the gas-phase protolysis RhF6 + HI → RhF5I + HF
functional: r²SCAN-D4//ωB97X-D3(BJ)
remark: the same calculation in ωB97M-V missed its lab check on transition metals' reaction enthalpies; spin-contaminated; a ground state's spin is unsure
reaction enthalpy at 298 K: -81.8 kJ/mol

gas-phase reaction Hf(iPr)4 → HfH(iPr)3 + propene
functional: CCSD(T)//PBE0-D3(BJ)
remark: not checked against measurements
reaction enthalpy at 298 K: 109.0 kJ/mol

gas-phase insertion reaction of SiH2 with GeCl4 giving GeCl3SiH2Cl
functional: PW6B95-D3(BJ)//ωB97X-D3(BJ)
reaction enthalpy at 298 K: -280.9 kJ/mol

gas-phase reaction Al(dmap)I2 → Al(dmap)I + I, dmap: 1-dimethylamino-2-propoxide
functional: PBE0-D3(BJ)
remark: not checked against measurements
reaction enthalpy at 298 K: 358.2 kJ/mol
reaction entropy at 298 K and 1 bar: 141 J/(mol K)

gas-phase reaction Ga(nPr)Cl2 → GaHCl2 + propene
functional: ωB97M(2)//PBE0-D3(BJ)
remark: not checked against measurements
reaction enthalpy at 298 K: 119.6 kJ/mol

gas-phase reaction RuCp(dmpd) + NH3 → Ru(dmpd)(NH2) + CpH, dmpd: 2,4-dimethylpentadienyl
functional: ωB97M(2)//PBE0-D3(BJ)
remark: not checked against measurements
reaction enthalpy at 298 K: 266.8 kJ/mol

gas-phase addition of HI to MoO2F2 to form MoO(OH)F2I
functional: PBE0-D3(BJ)//ωB97X-D3(BJ)
remark: not checked against measurements
reaction enthalpy at 298 K: -29.1 kJ/mol

the gas-phase silylation TiI4 + Si2Cl6 → Ti(SiCl3)I3 + SiCl3I
functional: CCSD(T)//ωB97X-D3(BJ)
remark: not checked against measurements
reaction enthalpy at 298 K: 81.1 kJ/mol